Within r2SCAN, Cr1 Cu1 S2 in R3m, no. 160 is found to have a net spin moment of 0.0 μB per atom.

Within r²SCAN+U+rVV10, alpha-MoCl₅ in C2/m, no. 12 is found to have a net spin moment of 0.2 μB per atom.

Within r²SCAN+U, Cs1 Fe1 O4 Ti1 in C2, no. 5 is found to have a net spin moment of 0.0 μB per atom.

In2 Mg1 S4 in I-4, no. 82 was studied in r2SCAN, where its net spin moment equals 0.0 μB per atom.